[PET-OMAD-S (machine-learned potential)] Ca₂Pd₄SnSi₃ (space group P4̄m2), Al incorporated on the Si sublattice (5-fold site), 1/12 substitution: substitution energy = 0.3 eV
[r2SCAN+SOC] Ba₂CuO₃ (space group Immm), Sc incorporated on the Cu sublattice, 1/5 substitution (remark: doubtful: it includes the strain energy of another functional's geometry): substitution energy = -4.7 eV